Simulation summary

At the PBEsol on r²SCAN+rVV10 geometries level, a vacuum-separated HfO2 (011) slab containing 8 cation layers and constructed from the monoclinic structure (space group P21/c) (double-sided H2O adsorption, 1 per side per 37 Å² cell) (remark: not checked against measurements; sensitive to the arrangement of H) shows an unsigned vacuum potential jump ΔV_vac between opposite faces of 0.00 eV.